We ran DFT-r2SCAN on AlN in P63mc (wurtzite structure, in compression along [10-10], other stresses relaxed) and found that its interatomic distance of the most elongated Al-N neighbor pair at 10% strain in compression is 1.888 angstrom, its interatomic distance of the most elongated Al-N neighbor pair at 12% strain in compression is 1.887 angstrom, its interatomic distance of the most elongated Al-N neighbor pair at 14% strain in compression is 1.888 angstrom, its interatomic distance of the most elongated Al-N neighbor pair at 15% strain in compression is 1.889 angstrom and its interatomic distance of the most elongated Al-N neighbor pair at 16% strain in compression is 1.892 angstrom.